Computed values

SevenNet-0 (machine-learned potential) gives RuNiCu (space group #99) (constrained to the CoNiCu lattice) (remark: without LO-TO splitting) a highest zone-center phonon frequency of 327 cm⁻¹.